compound & symmetry & system & method & result & experiment \\
\hline
CsBiO3 & Pm-3m & - & PBEsol & lowest zone-center optical phonon frequency (negative if imaginary) 92.05 1/cm & - \\
alpha-Al2O3 & - & - & LDA & lowest zone-center optical phonon frequency (negative if imaginary) 308.2 1/cm & - \\
alpha-Zr & P6_3/mmc & uniaxial strain ∥ [11-20]: -1% & PET-OMat-S (machine-learned potential) & lowest zone-center optical phonon frequency (negative if imaginary) 57.24 1/cm & - \\
ScBiSe2Te & R3m & - & PET-OMat-S+D3(BJ) (machine-learned potential) & lowest zone-center optical phonon frequency (negative if imaginary) 49.39 1/cm & - \\
MnCdZn2O4 & Pm & - & MACE-MPA-0 (machine-learned potential) & lowest zone-center optical phonon frequency (negative if imaginary) 65.77 1/cm & - \\
α-quartz SiO2 & - & - & PBE & lowest zone-center optical phonon frequency (negative if imaginary) 112.5 1/cm; mean high-frequency relative permittivity 2.418; long-wavelength index of refraction (isotropic average) 1.555; birefringence (ne − no) 0.009 & electronic permittivity = 2.4 (α-quartz), refractive index = 1.553 (quartz, at 589.3 nm, 293 K), size of the birefringence = 0.009 (quartz, approximate value) \\
hexagonal diamond Si & - & -0.75% equibiaxial strain in (0001) & modified Tersoff (force field) & lowest zone-center optical phonon frequency (negative if imaginary) 186.4 1/cm & - \\
ordered Zr0.5Ti0.5N & P4/mmm & -2.4% equibiaxial strain in (001) & PET-OMAD-S (machine-learned potential) & lowest zone-center optical phonon frequency (negative if imaginary) 207.8 1/cm & - \\